Computed values

Crystal  Space group  Case  Functional  Remark  Result
Cu  Fm-3m  Mn_Cu-C_i pair, cell with 108 lattice sites, defect–defect distance 1.86 Å, 4 bridging host atoms, C 5-fold coordinated to Cu  RPBE on rescaled r²SCAN geometries  not checked against measurements  binding energy (positive if they attract) 0.550 eV
Al  Fm-3m  defect pair of copper and off-center fluorine, each replacing one aluminum atom,, supercell of 108 sites, pair distance 3.36 Å, ideal sites 4.88 Å apart, 2 shared host neighbours, F with 3 neighbouring Al  PBEsol on rescaled r²SCAN geometries  the same calculation in r2SCAN missed its lab check on indium's pairs in Cu and Ag; takes r2SCAN's k-mesh correction, which is too large for this functional; may include binding to the vacancy beside F; may not be converged with the k-mesh  binding energy (positive if they attract) 0.046 eV
Cu adatom on a free-standing 1H-MoTe2 monolayer containing a single top-layer Te vacancy  -  -  r²SCAN+rVV10  this method missed its lab check  binding energy (at its deepest site, against the free atom, positive if bound) 3.74 eV; energy relative to bulk Cu (at its deepest site) 0.39 eV; energy relative to an adatom on the pristine sheet (at its deepest site) -1.99 eV
single Bi atom on freestanding 1H-MoSe2 monolayer with an Se divacancy formed by removing the top and bottom Se atoms of one column  -  -  rev-vdW-DF2 on r²SCAN+rVV10 geometries  the same calculation in r2SCAN+rVV10 missed its lab check  binding energy (at its deepest site, against the free atom, positive if bound) 2.77 eV; energy relative to the free atom (at the transition state for passing through) -0.23 eV; energy relative to an adatom on the pristine sheet (at its deepest site) -2.38 eV; energy relative to an adatom on the pristine sheet (at the transition state for passing through) 0.17 eV
single Cu atom on S-deficient freestanding monolayer 1T-ZrS2, one S atom removed from the top surface  -  -  rev-vdW-DF2 on r²SCAN+rVV10 geometries  the same calculation in r2SCAN+rVV10 missed its lab check  binding energy (at its deepest site, against the free atom, positive if bound) 2.97 eV; energy relative to the free atom (at the transition state for passing through) -1.63 eV; energy relative to an adatom on the pristine sheet (at its deepest site) -0.11 eV; energy relative to an adatom on the pristine sheet (at the transition state for passing through) 1.22 eV
one Sr atom on free-standing nanoporous graphene with a pore made by removing one carbon hexagon, its 6 rim atoms replaced by N  -  -  r²SCAN+rVV10  this method missed its lab check  binding energy (at its deepest site, against the free atom, positive if bound) 7.91 eV; energy relative to bulk Sr (at its deepest site) -5.93 eV; energy relative to an adatom on the pristine sheet (at its deepest site) -6.66 eV
one Cr atom on free-standing monolayer h-BN with a single N vacancy  -  -  rev-vdW-DF2 on r²SCAN+rVV10 geometries  the same calculation in r2SCAN+rVV10 missed its lab check  binding energy (at its deepest site, against the free atom, positive if bound) 2.40 eV; energy relative to the free atom (at the transition state for passing through) 0.19 eV; energy relative to an adatom on the pristine sheet (at its deepest site) -2.16 eV; energy relative to an adatom on the pristine sheet (at the transition state for passing through) 0.43 eV
one Cu atom on free-standing monolayer 1H-MoS2 with two S vacancies, one in each face and as close as they can be  -  -  RPBE on r²SCAN+rVV10 geometries  the same calculation in r2SCAN+rVV10 missed its lab check  binding energy (at its deepest site, against the free atom, positive if bound) 2.08 eV; energy relative to the free atom (at the transition state for passing through) 1.33 eV; energy relative to an adatom on the pristine sheet (at its deepest site) -1.31 eV; energy relative to an adatom on the pristine sheet (at the transition state for passing through) 2.10 eV
one W atom on unsupported 1H-MoS2 monolayer with three S columns removed around a single ring  -  -  RPBE on r²SCAN+rVV10 geometries  the same calculation in r2SCAN+rVV10 missed its lab check; a lower state that displaces an atom of the sheet isn't counted  binding energy (at its deepest site, against the free atom, positive if bound) 6.57 eV; energy relative to an adatom on the pristine sheet (at its deepest site) -5.26 eV
one Fe atom on free-standing pristine monolayer InSe  -  -  HSE06+rVV10 on r²SCAN+rVV10 geometries  the same calculation in r2SCAN+rVV10 missed its lab check  binding energy (at its deepest site, against the free atom, positive if bound) 1.69 eV
one Na adatom on unsupported graphene with a tri-vacancy  -  -  rev-vdW-DF2 on r²SCAN+rVV10 geometries  the same calculation in r2SCAN+rVV10 missed its lab check  binding energy (at its deepest site, against the free atom, positive if bound) 2.39 eV; energy relative to the free atom (at the transition state for passing through) -0.26 eV; energy relative to an adatom on the pristine sheet (at its deepest site) -1.68 eV; energy relative to an adatom on the pristine sheet (at the transition state for passing through) 0.45 eV
single V atom on freestanding 1H-MoSe2 monolayer with one Se vacancy in the top Se layer  -  -  RPBE on r²SCAN+rVV10 geometries  the same calculation in r2SCAN+rVV10 missed its lab check  binding energy (at its deepest site, against the free atom, positive if bound) 3.61 eV; energy relative to the free atom (at the transition state for passing through) -1.12 eV; energy relative to an adatom on the pristine sheet (at its deepest site) -2.06 eV; energy relative to an adatom on the pristine sheet (at the transition state for passing through) 0.44 eV
one Cu atom on free-standing single-layer h-BN with a tetravacancy (one N and its three neighbours) where O replaces each of the 6 rim atoms  -  -  rev-vdW-DF2 on r²SCAN+rVV10 geometries  the same calculation in r2SCAN+rVV10 missed its lab check  binding energy (at its deepest site, against the free atom, positive if bound) 0.25 eV; energy relative to the free atom (at the transition state for passing through) 0.25 eV; energy relative to an adatom on the pristine sheet (at its deepest site) 0.10 eV; energy relative to an adatom on the pristine sheet (at the transition state for passing through) 0.60 eV
one Al adatom on free-standing monolayer 1H-MoS2 with one Mo replaced by Re  -  -  HSE06+rVV10 on r²SCAN+rVV10 geometries  the same calculation in r2SCAN+rVV10 missed its lab check  binding energy (at its deepest site, against the free atom, positive if bound) 2.02 eV; energy relative to the free atom (at the transition state for passing through) 0.52 eV; energy relative to an adatom on the pristine sheet (at its deepest site) -0.34 eV; energy relative to an adatom on the pristine sheet (at the transition state for passing through) 2.20 eV
Y adatom on pristine freestanding monolayer h-BN  -  -  RPBE on r²SCAN+rVV10 geometries  the same calculation in r2SCAN+rVV10 missed its lab check  binding energy (at its deepest site, against the free atom, positive if bound) -0.05 eV; energy relative to the free atom (at the transition state for passing through) 5.47 eV
single Fe atom on suspended graphene with a hexavacancy (one C6 ring missing) whose 6 rim atoms are each saturated with one F  -  -  HSE06+rVV10 on r²SCAN+rVV10 geometries  the same calculation in r2SCAN+rVV10 missed its lab check; a lower state that displaces an atom of the sheet isn't counted  binding energy (at its deepest site, against the free atom, positive if bound) 0.45 eV; energy relative to an adatom on the pristine sheet (at its deepest site) -0.31 eV
Cr adatom on free-standing graphene with a 21.8° tilt grain boundary of pentagon-heptagon pairs  -  -  r²SCAN+rVV10  this method missed its lab check  binding energy (at its deepest site, against the free atom, positive if bound) 0.74 eV; energy relative to the free atom (at the transition state for passing through) 4.62 eV; energy relative to bulk Cr (at its deepest site) 3.01 eV; energy relative to bulk Cr (at the transition state for passing through) 8.37 eV; energy relative to an adatom on the pristine sheet (at its deepest site) -0.32 eV; energy relative to an adatom on the pristine sheet (at the transition state for passing through) 5.04 eV
isolated Cr atom on defective free-standing ML GaS (one V_S, upper face)  -  -  rev-vdW-DF2 on r²SCAN+rVV10 geometries  the same calculation in r2SCAN+rVV10 missed its lab check  binding energy (at its deepest site, against the free atom, positive if bound) 3.36 eV; energy relative to the free atom (at the transition state for passing through) -0.20 eV; energy relative to an adatom on the pristine sheet (at its deepest site) -2.27 eV; energy relative to an adatom on the pristine sheet (at the transition state for passing through) 0.89 eV
Sc adatom on suspended graphene with a V4 vacancy (a C atom plus its three nearest neighbours)  -  -  HSE06+rVV10 on r²SCAN+rVV10 geometries  the same calculation in r2SCAN+rVV10 missed its lab check  binding energy (at its deepest site, against the free atom, positive if bound) 5.34 eV; energy relative to the free atom (at the transition state for passing through) -4.26 eV; energy relative to an adatom on the pristine sheet (at its deepest site) -4.14 eV; energy relative to an adatom on the pristine sheet (at the transition state for passing through) -3.06 eV
single lead adatom on suspended monolayer NbS2 (1H polytype) without defects  -  -  r²SCAN+rVV10 on rev-vdW-DF2 geometries  this method missed its lab check; noisy, as this method makes the sheet falsely magnetic  binding energy (at its deepest site, against the free atom, positive if bound) 3.70 eV; energy relative to the free atom (at the transition state for passing through) 2.45 eV
Al2Cu  I4/mcm  interstitial N-N pair, θ phase, 96-site supercell, N–N distance 4.94 Å, no common host neighbours, each N coordinated by 4 Al  DFT-r2SCAN  not checked against measurements; may not be converged with the k-mesh  binding energy (positive if they attract) -0.038 eV
single Fe atom on freestanding 1T-SnS2 monolayer with two S vacancies at nearest sites on opposite faces  -  -  HSE06+rVV10 on r²SCAN+rVV10 geometries  the same calculation in r2SCAN+rVV10 missed its lab check; a lower state that displaces an atom of the sheet isn't counted  binding energy (at its deepest site, against the free atom, positive if bound) 3.22 eV; energy relative to an adatom on the pristine sheet (at its deepest site) -0.24 eV
one Li atom on suspended monolayer 1H-MoS2 where the two S atoms of one column are both exchanged for O  -  -  r²SCAN+rVV10  this method missed its lab check  binding energy (at its deepest site, against the free atom, positive if bound) 2.37 eV; energy relative to the free atom (at the transition state for passing through) 3.04 eV; energy relative to bulk Li (at its deepest site) -0.75 eV; energy relative to bulk Li (at the transition state for passing through) 4.67 eV; energy relative to an adatom on the pristine sheet (at its deepest site) -0.47 eV; energy relative to an adatom on the pristine sheet (at the transition state for passing through) 4.95 eV
single Co atom on freestanding 1T-HfSe2 monolayer with two Se vacancies at nearest sites on opposite faces  -  -  RPBE on r²SCAN+rVV10 geometries  the same calculation in r2SCAN+rVV10 missed its lab check; may not be converged; the empty opening is metastable  binding energy (at its deepest site, against the free atom, positive if bound) 4.38 eV; energy relative to the free atom (at the transition state for passing through) -3.03 eV; energy relative to an adatom on the pristine sheet (at its deepest site) -1.47 eV; energy relative to an adatom on the pristine sheet (at the transition state for passing through) -0.12 eV
single Zn atom on freestanding 1H-WSe2 monolayer with an Se divacancy formed by removing the top and bottom Se atoms of one column  -  -  rev-vdW-DF2 on r²SCAN+rVV10 geometries  the same calculation in r2SCAN+rVV10 missed its lab check  binding energy (at its deepest site, against the free atom, positive if bound) -0.16 eV; energy relative to the free atom (at the transition state for passing through) 2.06 eV; energy relative to an adatom on the pristine sheet (at its deepest site) 0.30 eV; energy relative to an adatom on the pristine sheet (at the transition state for passing through) 2.20 eV
Co  Fm-3m  O-O pair (interstitial O), 108-site supercell, 3.66 Å apart, sharing 1 host neighbour, each O beside 6 Co  DFT-r2SCAN  not checked against measurements; r2SCAN overstates cobalt's moment  binding energy (positive if they attract) -0.212 eV
isolated Rh atom on defective free-standing ML GaS (one V_S, upper face)  -  -  RPBE on r²SCAN+rVV10 geometries  the same calculation in r2SCAN+rVV10 missed its lab check  binding energy (at its deepest site, against the free atom, positive if bound) 5.41 eV; energy relative to the free atom (at the transition state for passing through) -1.69 eV; energy relative to an adatom on the pristine sheet (at its deepest site) -3.64 eV; energy relative to an adatom on the pristine sheet (at the transition state for passing through) 0.08 eV
one Re atom on free-standing nanoporous graphene with a pore made by removing one carbon hexagon, its 6 rim atoms replaced by N  -  -  HSE06+rVV10 on r²SCAN+rVV10 geometries  the same calculation in r2SCAN+rVV10 missed its lab check; a second code binds it more weakly  binding energy (at its deepest site, against the free atom, positive if bound) 3.92 eV
one Mo atom on free-standing monolayer 1H-MoS2 with two neighbouring S vacancies in the upper face  -  -  HSE06+rVV10 on r²SCAN+rVV10 geometries  the same calculation in r2SCAN+rVV10 missed its lab check  binding energy (at its deepest site, against the free atom, positive if bound) 4.23 eV; energy relative to the free atom (at the transition state for passing through) -1.63 eV; energy relative to an adatom on the pristine sheet (at its deepest site) -3.02 eV; energy relative to an adatom on the pristine sheet (at the transition state for passing through) -0.42 eV
Cr adatom on a free-standing 1H-MoTe2 monolayer containing a single top-layer Te vacancy  -  -  rev-vdW-DF2 on r²SCAN+rVV10 geometries  the same calculation in r2SCAN+rVV10 missed its lab check  binding energy (at its deepest site, against the free atom, positive if bound) 3.09 eV; energy relative to the free atom (at the transition state for passing through) -0.45 eV; energy relative to an adatom on the pristine sheet (at its deepest site) -1.99 eV; energy relative to an adatom on the pristine sheet (at the transition state for passing through) 0.65 eV
single Mn atom on suspended graphene with a hexavacancy (one C6 ring missing) whose 6 rim atoms are each saturated with one F  -  -  RPBE on r²SCAN+rVV10 geometries  the same calculation in r2SCAN+rVV10 missed its lab check; a lower state that displaces an atom of the sheet isn't counted  binding energy (at its deepest site, against the free atom, positive if bound) 0.01 eV; energy relative to an adatom on the pristine sheet (at its deepest site) -0.25 eV
V adatom on free-standing 1L 1H-MoS2 with one top-face S atom exchanged for O  -  -  HSE06+rVV10 on r²SCAN+rVV10 geometries  the same calculation in r2SCAN+rVV10 missed its lab check  binding energy (at its deepest site, against the free atom, positive if bound) 2.50 eV; energy relative to the free atom (at the transition state for passing through) 0.17 eV; energy relative to an adatom on the pristine sheet (at its deepest site) -0.49 eV; energy relative to an adatom on the pristine sheet (at the transition state for passing through) 2.18 eV